| compound | system | theory | remark | result |
|---|---|---|---|---|
| Ir–Ir pair (neutral atoms, isolated) | lowest electronic state found, head-on collision, vs. center-of-mass energy | scalar-relativistic ωB97M-V | not checked against measurements; lacks spin-orbit coupling, which matters here | distance of closest approach at 1 eV 1.825 Å; distance of closest approach at 3 eV 1.756 Å; distance of closest approach at 10 eV 1.621 Å; distance of closest approach at 30 eV 1.446 Å; distance of closest approach at 100 eV 1.222 Å; distance of closest approach at 300 eV 1.005 Å |
| an isolated pair of neutral Mn and Cu atoms | lowest electronic state found, head-on collision, by centre-of-mass energy | scalar-relativistic ωB97M-V | not checked against measurements | distance of closest approach at 1000 eV 0.523 Å; distance of closest approach at 3000 eV 0.3697 Å |
| an isolated pair of neutral Ca and Hf atoms | lowest electronic state found, head-on collision, by centre-of-mass energy | scalar-relativistic ωB97M-V | not checked against measurements | distance of closest approach at 300 eV 0.839 Å; distance of closest approach at 1000 eV 0.605 Å; distance of closest approach at 3000 eV 0.4314 Å |
| isolated S⁰–Nb⁰ atom pair | lowest electronic state found, head-on collision, vs. center-of-mass energy | scalar-relativistic LDA | not checked against measurements | distance of closest approach at 1 eV 1.595 Å; distance of closest approach at 3 eV 1.552 Å; distance of closest approach at 10 eV 1.443 Å; distance of closest approach at 30 eV 1.268 Å; distance of closest approach at 100 eV 1.019 Å; distance of closest approach at 300 eV 0.780 Å |